Computed values

Q: What does HSE06 (relaxed in HSE06) give for H_O in a-InAlO (In:Al = 2:1) (mean over sites) (remark: a learned potential made the glass; not checked against measurements)?
A: The lowest single-hop barrier from metal-bound H to hydroxyl, charge state +1 is 1.10 eV.

Task: estimate the HSE06 (relaxed in HSE06) result for fluorine interstitial (F_i) in amorphous In₂O₃ (mean over sites) (remark: a learned potential made the glass; not checked against measurements; a lower hop is often missed; one hop doesn't show how mobile it is).
Answer: lowest single-hop migration barrier of F, charge -1 0.97 eV

Q: What does DFT-HSE06 give for amorphous InGaZnO₄ (quenching rate = 270 K/ps) containing one interstitial O₂ molecule (mean over sites beside voids) (remark: a learned potential made the glass; not checked against measurements; it may sooner change its charge at most sites; a lower hop is often missed; one hop doesn't show how mobile it is)?
A: The minimum activation energy for a single O₂ diffusion jump in the 0 charge state is 1.60 eV.